[r2SCAN] Ti-Nb-Au compound TiNbAu4 (P4/mmm): magnitude of e²qQ/h at the Nb site = 34.1 MHz, highest nuclear quadrupole resonance frequency of niobium = 5.68 MHz
[r2SCAN+rVV10] thallium calcium magnesium bromide Tl2CaMgBr6 (R-3): magnitude of e²qQ/h at the Br site = 80.1 MHz, highest nuclear quadrupole resonance frequency of bromine = 40.1 MHz
[r2SCAN] CaTiAs2 (R-3m): 450 nm reflectance = 41 %, 550 nm reflectance = 34 %, 633 nm reflectance = 36 %, 650 nm reflectance = 39 %
[r2SCAN] Rh5ZnAl4 (P4/mmm): perceptual lightness L* = 75, CIELAB a* (+ red, − green) = 1, CIE b* = 1, chroma (C*ab) = 2
[r2SCAN+rVV10] sodium thallium silver chloride Na2TlAgCl6 (R3): energy separation between the two highest valence bands = 0.00 eV
[r2SCAN] PtGeO4 (P2/m): shortest Ge–O distance = 1.88 Å, shortest Pt–O distance = 1.99 Å
[r2SCAN] Zr-Fe-Ir compound ZrFe4Ir (F-43m): logarithmic volume derivative of the magnetic moment = 0.87, bulk modulus B = 179 GPa
[r2SCAN] KMg3AlSi3O10(OH)2 (P1): electric field gradient Vzz at K = 1.08 ×10²¹ V/m², EFG asymmetry parameter η at the K site = 0.08, magnitude of e²qQ/h at the K site = 1.58 MHz, highest nuclear quadrupole resonance frequency of potassium = 0.791 MHz, electric field gradient Vzz at Al = -0.61 ×10²¹ V/m², EFG asymmetry parameter η at the Al site = 0.04
[r2SCAN+rVV10] Ca-In-Bi compound CaIn2Bi5 (I4/mmm): bare intraband plasma frequency ħω_p = 6.19 eV, minimum Drude plasma frequency over polarization directions = 5.90 eV, lowest bulk plasmon energy = 12.54 eV, localized surface plasmon resonance quality factor −ε1/ε2 at 633 nm = 1.1, solar absorptance of an opaque sample = 21 %, visible light transmittance of a 10 nm film = 17 %
[r2SCAN] Nb-Co-Zn compound NbCo2Zn (Fm-3m): 450 nm reflectance = 58 %, 550 nm reflectance = 55 %, 633 nm reflectance = 56 %, 650 nm reflectance = 55 %
[r2SCAN] Cr-Ir-Be compound CrIrBe4 (F-43m), recoil-free γ-ray resonance absorption by iridium-193: Ir Mössbauer shift δ (w.r.t. Ir metal) = 0.19 mm/s, quadrupole splitting (QS) at the Ir site = 0.00 mm/s
[r2SCAN] Sr-Ca-Mg compound SrCaMg4 (F-43m): imaginary part of the interband dielectric function at 3 eV = 6.9, imaginary part of the interband dielectric function at 5 eV = 2.0
[r2SCAN] Eu2SbH (P4/nmm): Eu-site μ_spin magnitude (incl. SOC) = 6.63 μB, net spin moment μS from a spin-orbit calculation = 13.96 μB per formula unit
[r2SCAN+rVV10] C11H12ClNO4 (P-1): stiffness coefficient c11 = 18.9 GPa, stiffness coefficient c12 = 9.3 GPa, stiffness coefficient c13 = 12.3 GPa, stiffness coefficient c22 = 32.3 GPa, stiffness coefficient c23 = 16.3 GPa, stiffness coefficient c33 = 48.4 GPa
[r2SCAN+rVV10] Rb4Zr6BCl18 (C2/m): effective mass of holes at 7° to the c-axis = 5.0 m₀, hole effective mass at 7° from the normal to the bc plane = 12 m₀
[r2SCAN] Hf-Ti-Cu compound Hf3Ti2Cu3 (Immm): resistivity–mean free path product along the worst axis = 24.3 ×10⁻¹⁶ Ω m²